With r²SCAN+rVV10, we obtain for a surface Ir atom (bonded to 9 Ir, and to O of the adsorbate; 1.2 Å below the adsorbate-free surface's top heavy atom) beside reacted HCHO (split into CHO (on Ir and O) and H (on Ir)) on Ir(111), with a quarter layer of O in fcc hollows (2×2) (coverage 0.98 per nm²) (remark: other products may be lower) a lower end of the Ir–Ir bond-length range of 2.68 Å, a max. Ir-Ir bond distance of 2.75 Å and an Ir–O bond length to the adsorbate of 2.08 Å.